First-principles data

crystal; system; method; remark; mean ICOHP per H-Mo bond, added H with 3 Mo neighbors [eV]; mean ICOBI per H–Mo bond, added H with 3 Mo neighbors
molybdenum (110) surface, bare before adsorption, with 10.7 × 10¹⁴ H atoms/cm² adsorbed; A = 0.84 nm² per surface cell; r2SCAN+rVV10; from a provisional projection; -1.58; 0.23